First-principles data

With PBEsol, we obtain for the O_N defect in FeCo2InN in P4/mmm (substitution level 1/6) a near-Fermi-level density of states (DOS, window half-width ≈ 0.4 eV) of 0.979 states/eV per atom, a spin polarisation of the electronic states near the Fermi level of -39.60 %, a total spin moment m_s of the cell of 19.57 Bohr magnetons and a maximum local spin moment of 1.758 Bohr magnetons.
Calculations on Cu substituting for Co in CsCl-type CoSi in Pm-3m (1 in 16) with PBEsol yield a near-Fermi-level density of states (DOS, window half-width ≈ 0.4 eV) of 0.681 states/eV per atom, a spin polarisation of the electronic states near the Fermi level of -25.61 %, a total spin moment m_s of the cell of 5.765 Bohr magnetons and a maximum local spin moment of 0.561 Bohr magnetons.
With WC, we obtain for MnAuCu6 in P-6m2 (remark: not the ground state) a near-Fermi-level density of states (DOS, window half-width ≈ 0.4 eV) of 0.433 states/eV per atom, a spin polarisation of the electronic states near the Fermi level of -26.06 % and a maximum local spin moment of 3.811 Bohr magnetons.
Calculations on Zr5Te6 in P-3m1 with WC yield a near-Fermi-level density of states (DOS, window half-width ≈ 0.4 eV) of 0.623 states/eV per atom.
Calculations on the Va_Ti^{×} defect (site 3 of 6) in Ti6PtNiSi8 in Pm (supercell size: 32 atoms) with rev-vdW-DF2 yield a near-Fermi-level density of states (DOS, window half-width ≈ 0.4 eV) of 0.609 states/eV per atom.
With vdW-DF-cx, we obtain for Zr3AlS in Cmcm a near-Fermi-level density of states (DOS, window half-width ≈ 0.4 eV) of 0.699 states/eV per atom.
With LDA, we obtain for Sc5Rh6Ga in Immm a near-Fermi-level density of states (DOS, window half-width ≈ 0.4 eV) of 0.359 states/eV per atom.
Calculations on the Va_Ga^{×} defect (5-fold site) in Ca2Cu4ZnGa3 in P-4m2 (supercell size: 30 atoms) with HSE06 yield a near-Fermi-level density of states (DOS, window half-width ≈ 0.4 eV) of 0.385 states/eV per atom.